HSE06 gives Pd substituting for Ir (site 2 of 2) in VCrIr6 (P-6m2) (1 in 18) a ΔE_sub of 0.9 eV.
HSE06 gives Ca2Pd3Sb (P6_3/mmc) a theoretical bandgap of 0.0 eV.
EV93 predicts that a neutral In monovacancy (VIn) (next to 6 As) in ordered InP0.25As0.75 (R-3m) (32-atom cell) has an electronic DOS in a window of about ±0.4 eV centered on the Fermi energy of 0.523 states/eV per atom.
r2SCAN predicts that the (001) surface of ZnInGa (C2/m) (6.0 Å film) has a WF of 4.3 eV.
r2SCAN+SOC gives V2MoB6 (P6/mmm) an electronic DOS in a window of about ±0.4 eV centered on the Fermi energy of 0.399 states/eV per atom.
r2SCAN predicts that a neutral Pd monovacancy (VPd) (site 3 of 5) in MgSc3Pd12 (P4/mmm) (32-atom cell) has a mean outward displacement of first-shell atoms from the defect site of -0.034 Å and a largest displacement of a host atom of 0.059 Å.
PBEsol gives ZrCrTa2C4 (C2/m) (remark: doubtful: it relaxed to a cell whose proportions differ from the given one's by over 8%) a V/N of 11 Å³ per atom.
N12 predicts that a C-for-O substitution (CO) (site 1 of 4) in CaGa4O7 (C2/c) (1 in 14) has a ΔE_sub of 7.8 eV.